We ran DFT (LDA) on the (10-10) facet of beta-dichromium nitride (P-31m) (12.3 Å film) (remark: doubtful: it includes the strain energy of another functional's geometry) and found that its surface energy per unit area is 3.1 J/m².
We ran r2SCAN+SOC on the (110) facet of In<sub>2</sub>NAs (Pmc2<sub>1</sub>) (13.5 Å film) (remark: doubtful: it includes the strain energy of another functional's geometry) and found that its surface energy per unit area is 0.5 J/m².
We ran optB88-vdW on the (110) facet of intermetallic Y<sub>3</sub>PdZn<sub>2</sub> (P4/mmm) (7.5 Å film) (remark: doubtful: it includes the strain energy of another functional's geometry) and found that its surface energy per unit area is 1.2 J/m².
We ran SevenNet-0 (machine-learned potential) on the (010) facet of diaspore-type HGaO<sub>2</sub> (5.9 Å film) and found that its surface energy per unit area is 0.9 J/m².
We ran SevenNet-l3i5 (machine-learned potential) on the (100) facet of Cd<sub>2</sub>HgS<sub>2</sub>Se (Cmc2<sub>1</sub>) (12.6 Å film) and found that its surface energy per unit area is 0.3 J/m².
When the (11-20) surface of Pb2SnSeTe2 (P3m1) (11.1 Å film) is calculated with MS0 (remark: doubtful: it includes the strain energy of another functional's geometry), the surface energy per unit area is 0.3 J/m².
We ran DFT-HSE06 on the (001) facet of intermetallic TiNi<sub>2</sub>Cu (Pmmn) (8.7 Å film) (remark: doubtful: it includes the strain energy of another functional's geometry) and found that its surface energy per unit area is 2.2 J/m².
We ran MEAM (force field) on the (110) facet of L10 CoNi (5.1 Å film) and found that its surface energy per unit area is 2.0 J/m².
When the (100) facet of intermetallic V<sub>2</sub>RhGa (I4/mmm) (8.2 Å film) is calculated with DFT-r2SCAN, the surface energy per unit area is 2.4 J/m².
When the (101) facet of Rb<sub>2</sub>TeBr<sub>4</sub>I<sub>2</sub> (I4/m) (12.7 Å film) is calculated with BEEF-vdW (remark: doubtful: it includes the strain energy of another functional's geometry), the surface energy per unit area is 0.1 J/m².
When the (010) facet of intermetallic Sr<sub>4</sub>Ca<sub>3</sub>Zn<sub>2</sub> (C2/m) (6.3 Å film) is calculated with DFT-HSE06 (remark: doubtful: it includes the strain energy of another functional's geometry), the surface energy per unit area is 0.5 J/m².
We ran DFT-r2SCAN on the (111) facet of bcc strontium (8.1 Å film) and found that its surface energy per unit area is 0.5 J/m².
When the (11-20) facet of KNCO (R3m) (10.4 Å film) is calculated with DFT-PBEsol, the surface energy per unit area is 0.2 J/m².
When the (110) surface of NbCoCuIn (F-43m) (6.5 Å film) is calculated with r2SCAN+rVV10, the surface energy per unit area is 2.1 J/m².
We ran SOGGA on the (100) facet of intermetallic MnGaAl<sub>2</sub> (I4/mmm) (5.6 Å film) (remark: doubtful: it includes the strain energy of another functional's geometry) and found that its surface energy per unit area is 1.8 J/m².
When the (010) facet of intermetallic CsRbPb<sub>2</sub>Bi<sub>2</sub> (Imm2) (7.0 Å film) is calculated with DFT-r2SCAN, the surface energy per unit area is 0.2 J/m².